Calculated properties

| formula | functional | remark | segregation energy relative to the most stable site in bulk Ir (negative = favourable) [eV] |
|---|---|---|---|
| W transport along the Σ7 symmetric tilt grain boundary of fcc Ir (boundary plane (321), tilt axis [1̄11]) | DFT (PBEsol) | the same calculation in r2SCAN missed its lab check | -0.01 |